Simulation summary

r2SCAN gives PtRu on an alumina substrate (remark: a learned potential made the glass; this method failed a lab check: effective work function on HfO₂) an effective work function of 4.89 eV.

r2SCAN gives BaSi$_{3}$ on a hafnium oxide substrate (remark: a learned potential made the glass; this method failed a lab check: effective work function on HfO₂) an effective work function of 3.28 eV.

r2SCAN predicts that Nb3Os on amorphous ZrO2 (remark: a learned potential made the glass; this method failed a lab check: effective work function on HfO₂) has an effective work function of 3.95 eV.

r2SCAN gives HfSr on a zirconia substrate (remark: a learned potential made the glass; this method failed a lab check: effective work function on HfO₂) an effective work function of 3.56 eV.

r2SCAN predicts that technetium on a hafnium oxide substrate (remark: a learned potential made the glass; this method failed a lab check: effective work function on HfO₂) has an effective work function of 4.04 eV.

r2SCAN gives TiY on an alumina substrate (remark: a learned potential made the glass; this method failed a lab check: effective work function on HfO₂) an effective work function of 3.43 eV.

r2SCAN predicts that Ir$_{3}$Mo on a zirconia substrate (remark: a learned potential made the glass; this method failed a lab check: effective work function on HfO₂) has an effective work function of 4.65 eV.

r2SCAN predicts that V$_{3}$Ti on a hafnium oxide substrate (remark: a learned potential made the glass; this method failed a lab check: effective work function on HfO₂) has an effective work function of 3.59 eV.

r2SCAN gives Ir on amorphous Al2O3 (remark: a learned potential made the glass; this method failed a lab check: effective work function on HfO₂) an effective work function of 4.86 eV.

r2SCAN gives MgNb on a silica substrate (remark: a learned potential made the glass) an effective work function of 3.49 eV, a work function of the parted electrode of 3.33 eV and a unrelaxed work of separation of 1.48 J/m².

r2SCAN predicts that PdZr on amorphous SiO2 (remark: a learned potential made the glass) has an effective work function of 3.83 eV, a work function of the parted electrode of 3.66 eV and a unrelaxed work of separation of 1.95 J/m².

r2SCAN gives Mn$_{3}$Rh on an alumina substrate (remark: a learned potential made the glass; this method failed a lab check: effective work function on HfO₂) an effective work function of 4.38 eV.